{"formula": "tetragonal Co3Ag(100) surface", "sg": "I4/mmm", "case": "5.5 Å film", "xc": "EAM (force field)", "surface energy γ [J/m^2]": 1.60}